Calculated properties

r²SCAN on HSE06 geometries gives a Cd dopant on a Zr site in monoclinic zirconia (P21/c, monoclinic) (q = -1, S = 1/2, approximately C1 symmetry) (remark: this charge is never the stable one) a summed spin population Σρ(Cd) of 0.02 electrons, a summed spin population Σρ(O) of 1.01 electrons and a summed spin population Σρ(Zr) of -0.03 electrons.